Simulation summary

PET-OMAD-S (machine-learned potential) predicts that moissanite-6H (carborundum) (input structure in space group P63mc) has an energy relative to the P3m1 structure of -0.54 meV/atom.